Computed values

Formula & Symmetry & System & Functional & Result \\
\hline
Cd$_{5}$MgS$_{3}$Se$_{3}$ & No. 156 & - & r²SCAN & lowest optical phonon at the zone centre (negative if imaginary) 23.83 cm⁻¹ \\
rhombohedral GeTe & - & ε = +1% along [1-100], all other strain components zero & GGA-PBEsol & lowest optical phonon at the zone centre (negative if imaginary) 69.30 cm⁻¹ \\
KCsSbF$_{6}$ & No. 156 & - & HSE & lowest optical phonon at the zone centre (negative if imaginary) 23.79 cm⁻¹ \\
Al$_{2}$In$_{3}$N$_{2}$P$_{3}$ & No. 160 & +1.2% uniaxial strain parallel to [1-100] & GGA-PBEsol & lowest optical phonon at the zone centre (negative if imaginary) 39.81 cm⁻¹ \\
BaVBiO6 & P312 & - & r²SCAN & lowest optical phonon at the zone centre (negative if imaginary) -69.07 cm⁻¹; mean electronic relative permittivity 5.222; long-wavelength refractive index (mean over directions) 2.285 \\
In$_{2}$BaO$_{4}$ & No. 227 & - & GGA-PBEsol & lowest optical phonon at the zone centre (negative if imaginary) 95.53 cm⁻¹; mean electronic relative permittivity 4.430; long-wavelength refractive index (mean over directions) 2.105; birefringence (extraordinary less ordinary index) 0.000 \\
ZnCd$_{2}$ & No. 12 & - & GGA-PBEsol & lowest optical phonon at the zone centre (negative if imaginary) 39.69 cm⁻¹ \\
Zn$_{2}$SnCdTe$_{4}$ & No. 82 & +0.75% uniaxial strain parallel to [001] & HSE & lowest optical phonon at the zone centre (negative if imaginary) 31.58 cm⁻¹ \\
GaAgFr$_{2}$F$_{6}$ & No. 225 & (111) plane strained biaxially by +1.5% & HSE03 & lowest optical phonon at the zone centre (negative if imaginary) 53.80 cm⁻¹ \\
Ga$_{2}$In$_{2}$PSb$_{3}$ & No. 156 & -0.8% uniaxial strain parallel to [0001] & r²SCAN & lowest optical phonon at the zone centre (negative if imaginary) 28.18 cm⁻¹ \\
Ti$_{3}$Ge & No. 221 & - & GGA-PBEsol & lowest optical phonon at the zone centre (negative if imaginary) 204.0 cm⁻¹ \\
Ni$_{2}$Sc$_{2}$Si & No. 71 & - & PET-OMat-S (machine-learned potential) & lowest optical phonon at the zone centre (negative if imaginary) 132.4 cm⁻¹ \\
Zn$_{4}$BeS$_{5}$ & No. 119 & (001) plane strained biaxially by +1.2% & r²SCAN & lowest optical phonon at the zone centre (negative if imaginary) 73.78 cm⁻¹; mean electronic relative permittivity 5.334; long-wavelength refractive index (mean over directions) 2.309; birefringence (extraordinary less ordinary index) -0.006 \\
alpha-PbO2-type GeO$_{2}$ & No. 60 & - & PET-OMAD-S (machine-learned potential) & lowest optical phonon at the zone centre (negative if imaginary) 189.0 cm⁻¹ \\
RhAu$_{3}$ & No. 221 & - & HSE & lowest optical phonon at the zone centre (negative if imaginary) 97.32 cm⁻¹ \\
Al$_{2}$Au$_{2}$SSe$_{3}$ & No. 5 & - & GGA-PBEsol & lowest optical phonon at the zone centre (negative if imaginary) 35.14 cm⁻¹; mean electronic relative permittivity 8.632; long-wavelength refractive index (mean over directions) 2.938 \\
Bi$_{4}$Ga$_{4}$CdO & No. 160 & - & r²SCAN & lowest optical phonon at the zone centre (negative if imaginary) -56.66 cm⁻¹ \\
RbK2TeH & P4/mmm & - & GGA-PBEsol & lowest optical phonon at the zone centre (negative if imaginary) 51.99 cm⁻¹; mean electronic relative permittivity 3.982; long-wavelength refractive index (mean over directions) 1.996; birefringence (extraordinary less ordinary index) 0.008 \\
ZnIr$_{2}$V & No. 123 & at 4 GPa & GGA-PBEsol & lowest optical phonon at the zone centre (negative if imaginary) 92.33 cm⁻¹ \\
BiYNa$_{2}$Te$_{4}$ & No. 10 & (100) plane strained biaxially by +1% & r²SCAN & lowest optical phonon at the zone centre (negative if imaginary) 39.61 cm⁻¹; mean electronic relative permittivity 8.567; long-wavelength refractive index (mean over directions) 2.927 \\
BiSnIn & No. 216 & - & GGA-PBEsol & lowest optical phonon at the zone centre (negative if imaginary) 51.00 cm⁻¹ \\
SrBaSbF & No. 129 & fixed BaSrBiF cell & r²SCAN+D4 & lowest optical phonon at the zone centre (negative if imaginary) 27.73 cm⁻¹; mean electronic relative permittivity 5.870; long-wavelength refractive index (mean over directions) 2.423 \\
RuNb$_{5}$ & No. 123 & -0.8% uniaxial strain parallel to [100] & GGA-PBEsol & lowest optical phonon at the zone centre (negative if imaginary) 79.53 cm⁻¹ \\
In$_{6}$Zr$_{3}$HfMg$_{2}$ & No. 107 & at 1.5 GPa & r²SCAN & lowest optical phonon at the zone centre (negative if imaginary) 51.15 cm⁻¹ \\